bare TiN(100) vs. a-SiO2, σ(OH) = 4.1 nm⁻², initial uptake of tetrakis(dimethylamido)molybdenum after the inhibitor acetylacetone (enol) (100 Pa; a full layer wherever it stays), precursor pressure of 10 Pa / transition-state theory on r²SCAN+rVV10 (no better than guessing on published processes) (remark: this method missed its lab check on sticking probabilities; first steps on ideal surfaces, not a film's selectivity; one patch of a glass that a learned potential made; the slab has a lower form; this approach missed its lab check on selectivity; uptake on SiO2 may be too high; uptake on TiN(100) may be too low) / log10(rate on TiN(100) / rate on SiO2) at 150 °C: -46.9 / log10(rate on TiN(100) / rate on SiO2) at 250 °C: -40.0 / log10(rate on TiN(100) / rate on SiO2) at 350 °C: -35.3